First-principles data

perovskite-type NaTaO3, epitaxial (110) film, in-plane biaxial strain of -2%, orthorhombic Pnma, pseudocubic a ≤ b, monodomain, 0 K, strain held fixed by LDA (remark: the same calculation in r2SCAN+rVV10 missed its lab check; the soft mode is very sensitive to the pseudopotentials) -> through-thickness large-signal dielectric constant κ for a ±1 MV/cm field swing 124, field-induced polarization perpendicular to the film at 1 MV/cm 10.90 μC cm⁻², electrostatic energy density stored at 1 MV/cm along the film normal 5.19 J/cm³